{"compound": "Zn2SnO4 (P4122):Zr_Sn 25%, 3.1×10²¹ cm⁻³", "system": "periodic dopants in charge state q = 0, undoped lattice parameters from r2SCAN, w/o SOC", "method": "DFT (r2SCAN)", "remark": "not checked against measurements", "center of the conduction-band Zr d level relative to the valence band edge [eV]": 5.23, "lower edge of the resonant Zr d level in the CB with respect to the VBM [eV]": 4.66, "upper edge of the zirconium d resonance in the conduction band with respect to the valence-band maximum [eV]": 5.80, "degree of filling of the Zr d-derived band lying in the conduction band [%]": 0.0, "Zr character of the Zr d level in the conduction band [%]": 62}